DFT results

According to r2SCAN+rVV10, Ge_B–V_N complex in free-standing monolayer h-BN has a preferred charge state when the Fermi level lies at the middle of the band gap of 0.00 e.
According to rev-vdW-DF2, substitutional P at one S site next to a vacant S site in the same S plane of freestanding single-layer 2H-MoS2 has a preferred charge state when the Fermi level lies at the middle of the band gap of -1 e.
According to r2SCAN+rVV10, substitutional W at one Se site next to a vacant Se site in the same Se plane of freestanding single-layer 2H-WSe2 has a preferred charge state when the Fermi level lies at the middle of the band gap of 0.00 e.
According to r2SCAN+rVV10, a freestanding MoSi2N4 monolayer with one inner N atom replaced by Mo has a preferred charge state when the Fermi level lies at the middle of the band gap of 0.00 e.
At the r2SCAN+rVV10 level, S adatom on free-standing monolayer black phosphorus shows a preferred charge state when the Fermi level lies at the middle of the band gap of 0.00 e.
At the dielectric-dependent range-separated hybrid r2SCAN level, NH on Se's site in free-standing monolayer InSe shows a preferred charge state when the Fermi level lies at the middle of the band gap of 0.00 e and a sole stable charge state of 0.00 e.
According to rev-vdW-DF2, S substituting for Ga in free-standing monolayer GaS (remark: a further charge may be stable) has a preferred charge state when the Fermi level lies at the middle of the band gap of -1 e.
According to r2SCAN+rVV10, Cr_W in free-standing monolayer 2H-WS2 has a preferred charge state when the Fermi level lies at the middle of the band gap of 0.00 e.
According to dielectric-dependent range-separated hybrid r2SCAN, Al substituting for Ga in free-standing monolayer GaTe has a preferred charge state when the Fermi level lies at the middle of the band gap of 0.00 e and a sole stable charge state of 0.00 e.
According to r2SCAN+rVV10, vanadium on Hf's site beside a vacancy of S in free-standing monolayer 1T-HfS2 has a preferred charge state when the Fermi level lies at the middle of the band gap of 1 e.
At the HSE06 hybrid DFT level, Ti adatom on a freestanding 2H-WTe2 monolayer shows a preferred charge state when the Fermi level lies at the middle of the band gap of 0.00 e, a maximum stable charge state of 1 e and a lowest stable charge state of 0.00 e.
According to r2SCAN+rVV10, Ru_Pt in free-standing monolayer 1T-PtS2 has a preferred charge state when the Fermi level lies at the middle of the band gap of 0.00 e.
At the rev-vdW-DF2 level, C_Se in free-standing monolayer 1T-HfSe2 shows a preferred charge state when the Fermi level lies at the middle of the band gap of -1 e.
At the HSE06 hybrid DFT level, C on As's site in free-standing monolayer arsenene (buckled honeycomb) shows a preferred charge state when the Fermi level lies at the middle of the band gap of 0.00 e, a maximum stable charge state of 1 e and a lowest stable charge state of -1 e.
At the r2SCAN+rVV10 level, a vacancy of S beside a vacancy of S across the layer in free-standing monolayer SnS (puckered) (remark: a further charge may be stable) shows a preferred charge state when the Fermi level lies at the middle of the band gap of 0.00 e.
According to rev-vdW-DF2, a vacancy of Ge in free-standing monolayer GeSe (puckered) has a preferred charge state when the Fermi level lies at the middle of the band gap of -1 e.